{"compound": "amorphous InGaZnO4", "system": "O atom (bonded to 1 In, 1 Ga and 1 Zn; 2.94 Å from the defect) at interstitial H (charge -1; as H on metal; nearest metals In at 1.9 Å, In at 2.0 Å, Zn at 3.3 Å, Zn at 3.3 Å and Ga at 3.3 Å)", "method": "LAK on r2SCAN geometries", "remark": "such values missed their lab check; a learned potential made the glass; usually not the lowest form at this charge; the sign means little, as η is near 1", "¹⁷O quadrupole coupling C_Q (eQV_zz/h) [MHz]": 3.61}